## surface reaction AlH(CH3)2Br* + TiBr3* → Al(CH3)2Br* + TiHBr3* on the Al-terminated γ-TiAl(110) surface
RPBE//rev-vdW-DF2 results
remark: this method puts whole depositions too far uphill; a bond is so stretched that an adsorbate may be little more than its pieces; may include the slab's own magnetism
ΔE_rxn (species adsorbed separately): -0.50 eV

## polar orthorhombic (Pca21) Hf0.5Zr0.5O2 with La on 12.5% of the cation sites and Nb on 12.5% of the cation sites, stress-free, one quasi-random Hf12Zr12La4Nb4O64 cell, single domain, axis 1 the long one and 3 along the polarization as counted from fluorite
r2SCAN+rVV10 results
remark: not checked against measurements; linear only in small strains
d33,f piezo coefficient of a clamped thin film (c-axis direction): -13.90 pm/V

## CH3CO/Ru(10-11)
r2SCAN+rVV10//rev-vdW-DF2 results
remark: the same calculation in rev-vdW-DF2 missed its lab check
formation energy referenced to gas-phase CH4, H2O and H2: 1.00 eV

## tetragonal SrTiO3 in I4/mcm, interstitial H, charge +1, atom: O with 1 H at 0.97 Å, 2 Ti at 2.11 Å and 4 Sr at 2.65 to 3.03 Å, 1.0 Å from the defect
PBEsol ΔSCF on r2SCAN geometries results
remark: such values missed their lab check
oxygen 1s core-electron binding energy minus its value at the same site in the defect-free lattice: 1.93 eV
O 1s XPS chemical shift vs. the mean of all oxygen sites in the defect-free crystal: 1.93 eV